First-principles data

* WPt$_{2}$Ni (space group I4/mmm): MGGAC density of states within about 0.2 eV of the Fermi level 0.658 states/eV per atom, mean Fermi velocity 3.607 10⁵ m/s
* Ti$_{2}$RuRh(110) surface (space group Fm$\bar{3}$m), slab thickness = 10.8 Å: WC density of states within about 0.2 eV of the Fermi level 0.691 states/eV per atom
* SrPtZn (space group P4/nmm): HSE06 density of states within about 0.2 eV of the Fermi level 0.262 states/eV per atom
* ZnSnBi$_{2}$ (space group I$\bar{4}$2d): PBEsol density of states within about 0.2 eV of the Fermi level 0.105 states/eV per atom, shear modulus (Hill average) 15.75 GPa, Young's modulus (Hill average) 41.76 GPa, elastic constant C11 53.13 GPa, elastic constant C12 33.39 GPa, elastic constant C13 32.82 GPa